DFT results

With HSE06 hybrid DFT, we obtain for AlAsSSe3 in P1, no. 1 a computed energy gap of 2.0 eV.
Calculations on TaWS2Te2 in P3m1 (-3.6% biaxial strain in the (0001) plane) with HSE06+D3(BJ) yield a computed energy gap of 0.0 eV.
With DFT (PBEsol), we obtain for AlB6P7 in R3, no. 146 a computed energy gap of 1.2 eV.
With TM, we obtain for Hf4AuHgC2 in P-6m2, no. 187 a computed energy gap of 0.0 eV.